Task: estimate the DFT-r2SCAN result for interstitial molecular N₂ in amorphous indium gallium oxide (In:Ga = 2:1) (at a site beside a void where it rests at charge 0 as an N2 molecule, with N bonded to no metal, and N bonded to no metal, Fermi level at the conduction band minimum, against N2 gas) (remark: a learned potential made the glass; not checked against measurements; without dispersion; one site in one model).
Answer: formation energy in charge state 0 1.05 eV

Task: estimate the rev-vdW-DF2 result for CH₃CH(CH₃)NCHCHNC(CH₃)CH₃ adsorbed on CoAl(110) exposing both Al and Co atoms (remark: this method missed its lab check).
Answer: reaction energy to form it from the gases CH₄, NH₃ and H₂ 5.63 eV

Q: What does DD-PBE0 give for self-trapped holes (a peroxide at charge +2) in amorphous In-Ga oxide (In:Ga = 3:1) (on atoms within a few Å of an O site at the top of the valence band, originally bonded to Ga at 2.03 Å, In at 2.08 Å, In at 2.08 Å, Fermi level at the conduction band minimum, against the perfect film) (remark: a learned potential made the glass; not checked against measurements, and a related check on crystals missed; a single hole may be bound too weakly; one site in one model)?
A: The formation energy in charge state +1 is 1.85 eV.

Q: What does RPBE//rev-vdW-DF2 give for Sc(CH3NC(CH3)NCH2)Cp2 adsorbed on Sc/Si-terminated ScSi(010) (axes c < a < b) (remark: the same calculation in rev-vdW-DF2 missed its lab check; the program warned about an electronic state)?
A: The formation energy relative to Sc(s), CH₄(g), NH₃(g) and H₂(g) is 15.58 eV.

Task: estimate the rev-vdW-DF2 result for Al(iPr-amd) adsorbed on Co(0001) (iPr-amd: N,N'-diisopropylacetamidinate) (remark: this method missed its lab check).
Answer: formation energy relative to Al(s), CH₄(g), NH₃(g) and H₂(g) 3.95 eV

Task: estimate the optB88-vdW//rev-vdW-DF2 result for Ta(N(CH3)2)4(NH3) adsorbed on N-terminated ε-TaN(10-11) (remark: the same calculation in rev-vdW-DF2 missed its lab check; some starts fell apart, so it may be short-lived).
Answer: formation energy relative to Ta(s), CH₄(g), NH₃(g) and H₂(g) 2.78 eV

Task: estimate the RPBE//rev-vdW-DF2 result for CH₂CHC(O)CHCCHC on the (0001) surface of ruthenium (remark: the same calculation in rev-vdW-DF2 missed its lab check).
Answer: reaction energy to form it from the gases CH₄, H₂O and H₂ 8.97 eV

Q: What does DFT-HSE06 give for the F_O defect in a-In-Ga-Zn-O with a cation ratio of In:Ga:Zn = 2:1:3 (mean over sites, Fermi level at the conduction band minimum, against ½F2 and ½O2) (remark: a learned potential made the glass; not checked against measurements; some of its traps are shallow in r2SCAN, and may ionise in a larger cell)?
A: The formation energy in charge state -1 is 0.72 eV.

Task: estimate the DFT-r2SCAN result for self-trapped holes (a peroxide at charge +2) in amorphous InGaZnO4 (on atoms within a few Å of an O site at the top of the valence band, originally bonded to Zn at 1.87 Å, Zn at 1.90 Å, In at 2.06 Å, Fermi level at the conduction band minimum, against the perfect film) (remark: a learned potential made the glass; not checked against measurements, and a related check on crystals missed; one site in one model; the holes would rather be in the valence band).
Answer: formation energy in charge state +2 3.45 eV

Task: estimate the rev-vdW-DF2 result for Al(N(CH₃)₂)F* on Al-terminated Al₃Ta(110) (remark: this method missed its lab check).
Answer: formation energy relative to Al(s), CH₄(g), NH₃(g), HF(g) and H₂(g) -1.26 eV

Q: What does DFT-r2SCAN give for an interstitial O2 molecule in amorphous In-Ga-Zn oxide (In:Ga:Zn = 1:3:6) (at a site beside a void where it rests at charge 0 as a triplet O2 molecule, with O bonded to no metal, and O bonded to no metal, Fermi level at the conduction band minimum, against O2 gas) (remark: a learned potential made the glass; not checked against measurements, and a related check on crystals missed; without dispersion; one site in one model)?
A: The formation energy in charge state 0 is 0.54 eV.

Q: What does r²SCAN+rVV10//rev-vdW-DF2 give for AlHCl surface species on a RuAl(100) slab with aluminum termination (remark: the same calculation in rev-vdW-DF2 missed its lab check)?
A: The ΔE_f vs. Al(s) and HCl(g) is -1.78 eV.

Q: What does DFT-r2SCAN give for F on O's site in amorphous In-Ga-Zn oxide (In:Ga:Zn = 3:1:1) (at an O site originally bonded to In at 2.03 Å, In at 2.06 Å, In at 2.09 Å, Fermi level at the conduction band minimum, against ½F2 and ½O2) (remark: a learned potential made the glass; not checked against measurements; one site in one model)?
A: The formation energy in charge state +1 is -1.78 eV.

Task: estimate the r²SCAN+rVV10//rev-vdW-DF2 result for CH₃CH(CH₃)NCH adsorbed on NiSi(111) exposing both Ni and Si atoms (remark: the same calculation in rev-vdW-DF2 missed its lab check).
Answer: reaction energy to form it from the gases CH₄, NH₃ and H₂ 2.66 eV

Task: estimate the RPBE//rev-vdW-DF2 result for CH3C(C)CH adsorbed on Si-terminated Mo5Si3(110) (remark: the same calculation in rev-vdW-DF2 missed its lab check).
Answer: formation energy with CH₄(g) and H₂(g) as reference states 5.34 eV

Q: What does RPBE//rev-vdW-DF2 give for C adatom on Ir(111) already carrying 3.9 CH species/nm² (1.03 nm² cell) (remark: the same calculation in rev-vdW-DF2 missed its lab check on clean surfaces)?
A: The formation energy with CH₄(g) and H₂(g) as reference states is 2.09 eV and the change in adsorbate binding energy from the clean surface (positive = weakened, negative = strengthened) is 0.35 eV.

Task: estimate the r²SCAN+rVV10//rev-vdW-DF2 result for adsorbed Al(N(CH₃)₂) fragment on the mixed Al–Ni-terminated (110) facet of NiAl (remark: the same calculation in rev-vdW-DF2 missed its lab check).
Answer: formation energy relative to Al(s), CH₄(g), NH₃(g) and H₂(g) 0.75 eV

Task: estimate the r²SCAN+rVV10//rev-vdW-DF2 result for Al(CH3)2 adsorbed on Al-terminated θ-CuAl2(001) precovered with 6.8 CH3 per nm² (1.46 nm² cell) (remark: the same calculation in rev-vdW-DF2 missed its lab check on clean surfaces; the surface itself rearranges; the layer rearranges into a higher form than its reference, and a lower one may exist).
Answer: formation energy w.r.t. Al(s) + CH₄(g) + H₂(g) 1.19 eV and change in adsorbate binding energy from the clean surface (positive = weakened, negative = strengthened) 0.44 eV

Task: estimate the RPBE//rev-vdW-DF2 result for CHC(CF₃)O on the (111) surface of rhodium (remark: the same calculation in rev-vdW-DF2 missed its lab check).
Answer: formation energy referenced to gas-phase CH₄, H₂O, HF and H₂ 6.49 eV

Task: estimate the optB88-vdW//rev-vdW-DF2 result for SiClF₂ on the Si-terminated (111) surface of C54-phase TiSi₂ (remark: the same calculation in rev-vdW-DF2 missed its lab check).
Answer: formation energy referenced to gas-phase HF, SiH₄, HCl and H₂ -4.12 eV

Q: What does DD-PBE0 give for the N_O defect in a-In-Ga-Zn-O with a cation ratio of In:Ga:Zn = 2:3:1 (at an O site originally bonded to Ga at 1.86 Å, In at 2.05 Å, Ga at 2.23 Å, Fermi level at the conduction band minimum, against ½N2 and ½O2) (remark: a learned potential made the glass; not checked against measurements, and a related check on crystals missed; one site in one model; may include the glass's own relaxation)?
A: The formation energy in charge state +1 is 5.57 eV and the formation energy in charge state -1 is 2.96 eV.

Q: What does rev-vdW-DF2 give for CH₃NCH adsorbed on CoSi₂(110) exposing both Co and Si atoms (remark: this method missed its lab check)?
A: The reaction energy to form it from the gases CH₄, NH₃ and H₂ is 1.62 eV.

Task: estimate the optB88-vdW//rev-vdW-DF2 result for CH₃N(CH₂)CH₂O on the (111) surface of copper (remark: the same calculation in rev-vdW-DF2 missed its lab check).
Answer: formation energy referenced to gas-phase CH₄, NH₃, H₂O and H₂ 3.48 eV

Q: What does HISS give for substitutional F on the O site in amorphous In-Ga-O (In:Ga = 1:2) (at an O site originally bonded to Ga at 1.90 Å, Ga at 1.90 Å, Ga at 1.97 Å, In at 2.54 Å, Fermi level at the conduction band minimum, against ½F2 and ½O2) (remark: a learned potential made the glass; not checked against measurements; one site in one model; includes a lasting rearrangement of the glass)?
A: The formation energy in charge state -1 is 2.26 eV.

Task: estimate the RPBE//rev-vdW-DF2 result for SiH₂OC(CH₃)(CHC(CH₃)(O)) on Mo(111) (remark: the same calculation in rev-vdW-DF2 missed its lab check; some starts fell apart, so it may be short-lived).
Answer: formation energy referenced to gas-phase CH₄, H₂O, SiH₄ and H₂ 3.39 eV

Q: What does HISS give for Cl on O's site in amorphous In-Ga-Zn oxide (In:Ga:Zn = 4:1:1) (mean over sites, Fermi level at the conduction band minimum, against ½Cl2 and ½O2) (remark: a learned potential made the glass; not checked against measurements; some sites trap no further electrons)?
A: The formation energy in charge state +1 is 2.12 eV.

Task: estimate the optB88-vdW//rev-vdW-DF2 result for TaCp(CO) adsorbed on Si-terminated TaSi2(10-12) (remark: the same calculation in rev-vdW-DF2 missed its lab check; the surface itself rearranges).
Answer: formation energy relative to Ta(s), CH₄(g), H₂O(g) and H₂(g) 4.88 eV

Q: What does HSE06 (relaxed in HSE06) give for substitutional F on the O site in amorphous Ga-Zn-O (Ga:Zn = 5:1) (at an O site originally bonded to Ga at 1.83 Å, Ga at 1.86 Å, Ga at 1.93 Å, Fermi level at the conduction band minimum, against ½F2 and ½O2) (remark: a learned potential made the glass; not checked against measurements; one site in one model)?
A: The formation energy in charge state +1 is 0.68 eV.

Q: What does optB88-vdW//rev-vdW-DF2 give for NH adsorbed on Al₃Sc(111) exposing both Al and Sc atoms (remark: the same calculation in rev-vdW-DF2 missed its lab check)?
A: The formation energy with NH₃(g) and H₂(g) as reference states is -1.31 eV.

Task: estimate the HISS result for F on O's site in amorphous Ga-Zn oxide (Ga:Zn = 1:5) (at an O site originally bonded to Ga at 1.80 Å, Ga at 1.82 Å, Zn at 1.96 Å, Fermi level at the conduction band minimum, against ½F2 and ½O2) (remark: a learned potential made the glass; not checked against measurements; one site in one model; the ion has left its site, so it's more like an interstitial near a neutral vacancy).
Answer: formation energy in charge state -1 0.30 eV

Task: estimate the DD-PBE0 result for substitutional N on the O site in amorphous In-Ga-O (In:Ga = 1:5) (at an O site originally bonded to Ga at 1.80 Å, Ga at 1.85 Å, Ga at 1.95 Å, Fermi level at the conduction band minimum, against ½N2 and ½O2) (remark: a learned potential made the glass; not checked against measurements, and a related check on crystals missed; a single hole may be bound too weakly; one site in one model).
Answer: formation energy in charge state 0 4.82 eV

Task: estimate the DFT-HSE06 result for a water impurity in amorphous Ga₂O₃ (one extra H2O, in molecular form or as two OH groups) (at a site beside a void where it rests at charge 0 as two hydroxyls, with O bonded to Ga at 1.90 Å, Ga at 1.97 Å, and O bonded to Ga at 1.91 Å, Ga at 2.02 Å, Fermi level at the conduction band minimum, against water vapour) (remark: a learned potential made the glass; not checked against measurements, and a related check on crystals missed; without dispersion; one site in one model).
Answer: formation energy in charge state 0 -0.48 eV